Calculated properties

Compound; Case; Theory; Remark; Result
vacuum-separated HfO₂ (101) slab containing 8 cation planes and constructed from the non-centrosymmetric orthorhombic structure (space group Pca2_1); polar axis c, with 1 × (O replaced by N on the positive face and H⁺ added on the negative face) per 36 Å² cell; HSE06 on r²SCAN+rVV10 geometries; "this method missed its lab check; sensitive to the arrangement of H; the k-mesh can miss a band edge"; "ionisation energy (from the bulk band edge, polarization's positive face) 7.56 eV; ionisation energy (from the bulk band edge, polarization's negative face) 6.72 eV"
unsupported (-111) nanosheet comprising 5 cationic layers of m-Hf₀.₅Zr₀.₅O₂ (P21/c); Hf and Zr in alternate planes, with 2 × (O replaced by 2 F) on each face per 44 Å² cell; r²SCAN+rVV10; "not checked against measurements; the k-mesh can miss a band edge"; "ionisation energy (face with the higher vacuum level) 9.18 eV; ionisation energy (face with the lower vacuum level) 8.31 eV; electron affinity (face with the higher vacuum level) 4.84 eV; electron affinity (face with the lower vacuum level) 3.97 eV; computed band gap (counting any surface states) 4.3 eV"
unsupported 2-cation-layer ZrO₂ (110) slab cleaved from the tetragonal P42/nmc phase; indexed on a 3.6 × 3.6 × 5.2 Å cell, with 2 H2O taken up on each face per 26 Å² cell; HSE06 on r²SCAN+rVV10 geometries; "not checked against measurements; sensitive to the arrangement of H; the k-mesh can miss a band edge"; "ionisation energy (mean of both faces) 6.53 eV; electron affinity (mean of both faces) 0.79 eV; computed band gap (counting any surface states) 5.7 eV"
free-standing fluorite (Fm-3m) CeO₂(100) slab with 2 cation layers; bare; r²SCAN+rVV10; "not checked against measurements; it may have no barrier to the lower form; only metastable; the k-mesh can miss a band edge"; "ionisation energy (face with the higher vacuum level) 6.49 eV; ionisation energy (face with the lower vacuum level) 6.45 eV; electron affinity (face with the higher vacuum level) 4.43 eV; electron affinity (face with the lower vacuum level) 4.40 eV; computed band gap (counting any surface states) 2.0 eV"
a free-standing (001) film of 6 cation layers cut from β (C2/m) Ga2O3; indexed on a 12.2 × 3.0 × 5.8 Å cell, 2×1 cell, with 1 H2O taken up on each face per 37 Å² cell; r²SCAN+rVV10; "the same calculation in HSE06 missed its lab check; sensitive to the arrangement of H; the k-mesh can miss a band edge"; ionisation energy (from the bulk band edge, mean of both faces) 7.12 eV